Calculated properties

formula; case; theory; shortest bond from adsorbate I to surface Cu [angstrom]; shortest bond from adsorbate Ta to surface Cu [angstrom]; largest-magnitude change in I-Ta bond length on adsorption (signed) [angstrom]
TaI5/Cu(111), clean surface; adsorbed without dissociation, 1.14/nm²; r²SCAN+rVV10; 2.66; 2.51; 0.258